{"compound": "CoSBr", "space_group": "Pmmn", "system": "atomically thin sheet, 1L", "method": "PBE", "remark": "doubtful: it includes the strain energy of another functional's geometry", "enthalpy of formation [eV per atom]": -0.45}